{"formula": "phosphorus on the indium site near the Al2O3/InP(001) interface (In-terminated InP)", "case": "0.9 Å deep in InP, measured from interface 1 (upper cation-terminated (001) face of InP against Al2O3), 2 O + 2 P neighbours", "xc": "HSE", "remark": "one site in one model; one charge is only metastable; includes a wider rearrangement of the stack; not converged with the cell's size; this method missed its lab check", "optical (vertical) defect level for charge -1 → 0, referenced to the valence band edge of InP [eV]": 1.36, "E(q = 0, geometry of q = -1) − E(q = 0, relaxed geometry) [eV]": 0.37, "ΔQ between the relaxed geometries of charge states 0 and -1 [amu^½ Å]": 3.6}